Ti4ZnInC2 (P-6m2) by rVV10+U → density of states within about 0.2 eV of the Fermi level 0.585 states/eV per atom
Cu3AsS4 (No. 215), at 0.5 GPa by DFT-LDA → density of states within about 0.2 eV of the Fermi level 0.321 states/eV per atom
T′-La2CuO4 (No. 139), -2.25% biaxial strain in the (100) plane, other dimensions held by HSE06 hybrid DFT → density of states within about 0.2 eV of the Fermi level 0.083 states/eV per atom, energy relative to the unstrained cell 14.36 meV/atom, mean in-plane stress, positive in tension -7.549 GPa
Y3RuAl3Sn2 (No. 189), on the lattice of Sc3RuAl3Sn2 by HSE06 hybrid DFT → density of states within about 0.2 eV of the Fermi level 0.241 states/eV per atom
RuB2-type OsB2, at 3 GPa by revTPSS → density of states within about 0.2 eV of the Fermi level 0.200 states/eV per atom
PbGe4 (R3m), on the lattice of SnGe4 by r2SCAN meta-GGA → density of states within about 0.2 eV of the Fermi level 0.078 states/eV per atom
Cu3AsSe3S (R3m), at 1 GPa by HSE12s → density of states within about 0.2 eV of the Fermi level 0.111 states/eV per atom
BAs (No. 225) by GFN1-xTB (tight binding) → density of states within about 0.2 eV of the Fermi level 0.361 states/eV per atom, mean Fermi velocity 11.33 10⁵ m/s, energy relative to the zinc blende structure 902.1 meV/atom